First-principles data

With PET-OMAD-S (machine-learned potential), we obtain for WAu5 [P-62m, no. 189] (ε_biax = +1.2% in the (0001) plane) a volume of 16.8 Å³/atom.
Calculations on TaPtSi [Pnma, no. 62] with DFT (r2SCAN) yield a volume of 15.1 Å³/atom.
Calculations on AgPbSeF [P4/nmm, no. 129] (ε_biax = -1% in the (001) plane) with hybrid DFT (HSE06) yield a volume of 20.3 Å³/atom.
Calculations on Ga2AlP2As [Pmm2, no. 25] with DFT (r2SCAN) yield a volume of 21.1 Å³/atom.
Calculations on PdPtTi2 [Pm] with DFT (PBEsol) yield a volume of 15.1 Å³/atom.
With DFT (r2SCAN), we obtain for Ir3Pt4 [Imm2] a volume of 14.8 Å³/atom.
Calculations on Ge3NbO8 [Cmmm, no. 65] with DFT (PBEsol) yield a volume of 9.5 Å³/atom.
Calculations on Si4CSn3 [R3m, no. 160] (under 2 GPa pressure) with DFT (PBEsol) yield a volume of 22.1 Å³/atom.
Calculations on Sc2O2Se [P-3m1, no. 164] with hybrid DFT (HSE06) yield a volume of 14.2 Å³/atom.
Calculations on Hf2CN [C2/m, no. 12] (under 3 GPa pressure) with DFT (PBEsol) yield a volume of 11.7 Å³/atom.
Calculations on Zn4O3S [I-42m] with PET-OMat-S (machine-learned potential) yield a volume of 14.0 Å³/atom.
Calculations on Li2CaZrAs4 [P4mm] (+1.5% biaxial strain in the (110) plane) with DFT (r2SCAN) yield a volume of 19.5 Å³/atom.